{"compound": "amorphous SiO2 with 4.1 OH per nm²", "system": "reaction O-H* + Ru(dmbd)(CO)3 → O-Ru(CO)3(dmbd·H)* (Ru(dmbd)(CO)3 = tricarbonyl(2,3-dimethylbutadiene)ruthenium) at a full inhibitor layer of acetic acid (bound by AcOH + OH* → C2H3O2* + H2O; 3.4 per nm²), 1.45 nm² cell, gas at 10 Pa", "method": "transition-state theory on optB88-vdW//r2SCAN+rVV10", "remark": "not checked against measurements; one patch of a glass that a learned potential made; the slab has a lower form; with estimated vibrations", "log10 of the net turnover frequency in s⁻¹ at 150 °C, neglecting competing reactions": -21.9, "log10 of the net turnover frequency in s⁻¹ at 250 °C, neglecting competing reactions": -17.8, "log10 of the net turnover frequency in s⁻¹ at 350 °C, neglecting competing reactions": -15.0}
{"compound": "amorphous Si3N4 with surface densities of 4.3 NH2 and 4.3 NH per nm²", "system": "reaction Ru(tmm)(CO)3 → Ru(tmm)(CO)2* + CO (Ru(tmm)(CO)3 = tricarbonyl(trimethylenemethane)ruthenium) at a full inhibitor layer of butanoic acid (bound by nPrCOOH + NH2* → C4H7O2* + NH3; 4.3 per nm²), surface cell area 1.16 nm², p = 10 Pa", "method": "transition-state theory on ωB97M-V//r2SCAN+rVV10", "remark": "not checked against measurements; from a constrained structure, not a true saddle; its edge-sharing tetrahedra may be unusually reactive; one patch of a glass that a learned potential made; the final products' energy is unknown; the slab has a lower form; with estimated vibrations", "log10 of the net turnover frequency in s⁻¹ at 150 °C, neglecting competing reactions": -32.0, "log10 of the net turnover frequency in s⁻¹ at 250 °C, neglecting competing reactions": -25.9, "log10 of the net turnover frequency in s⁻¹ at 350 °C, neglecting competing reactions": -21.8}